| Compound | Space group | System | Functional | Remark | Average F–Si bond length over 3 bonds to the defect F [Å] |
|---|---|---|---|---|---|
| 4H-SiC | No. 186 | nearest-neighbor Fᵢ–S_C pair, 4H, q = +1, Cs symmetry | PBEsol at r2SCAN's lattice | further local modes may be missing | 1.937 |